Simulation summary

| Formula | Symmetry | Method | Result |
|---|---|---|---|
| orthorhombic GaSn<sub>4</sub>Te<sub>5</sub> | Immm | r2SCAN+rVV10 | heat of formation -0.26 eV atom⁻¹ |
| tetragonal AuCaNSr<sub>2</sub> | P4/mmm | r2SCAN+rVV10 | shear modulus G 27.5 GPa; E 69.8 GPa; Poisson's ratio (μ) 0.27; density 5.59 g cm⁻³; bulk modulus 50.9 GPa; A<sub>U</sub> 0.50 |
| BaSr3Cu2Co2O12 | Cmm2 | hybrid DFT (HSE06) | largest absolute integrated magnetization in any Co atomic sphere 2.67 μB; largest absolute integrated magnetization in any Cu atomic sphere 0.85 μB; largest absolute integrated magnetization in any O atomic sphere 0.26 μB |
| K3Cd2PtO6 | C2/m | DFT (r2SCAN) | Pt local moment 0.31 μB |